Computed values

## gas-phase dissociative electron attachment e⁻ + Si2H5(NiPr2) → SiH3SiH2NCH(CH3)2⁻ + iPr, parent molecule: (diisopropylamino)disilane
ωB97M-V//ωB97X-D3(BJ) results
remark: not checked against measurements
thermochemical threshold energy at 0 K: 1.37 eV

## gas-phase ion-pair formation e⁻ + Zr(OMe) → Zr⁺ + OCH3⁻ + e⁻
ωB97M-V//ωB97X-D3(BJ) results
remark: not checked against measurements; an atom's spin-orbit lowering may be too small
thermochemical threshold energy at 0 K: 9.83 eV